First-principles data

In3ZnAsSe4 [#160] by an optimally tuned hybrid (PBE-based) → tuned fraction of short-range exact exchange 30.3 %, spread of the WF selected for tuning 2.60 Å²
Al2AgSbTe2 [#119] by an optimally tuned hybrid (PBE-based) → tuned fraction of short-range exact exchange 32.6 %, spread of the WF selected for tuning 2.98 Å²